{"formula": "CaWF6", "sg": "Fm-3m", "case": "(001) surface, 12.6 Å film", "xc": "r²SCAN", "⟨d_NN⟩ [Å]": 1.993, "separation of the film's two opposite outermost atomic planes [Å]": 12.32, "closest atom–atom distance [Å]": 1.855}
{"formula": "Mo4C3 (11-20)", "sg": "No. 160", "case": "6.0 Å film", "xc": "r²SCAN", "⟨d_NN⟩ [Å]": 2.026, "separation of the film's two opposite outermost atomic planes [Å]": 4.653, "closest atom–atom distance [Å]": 1.961}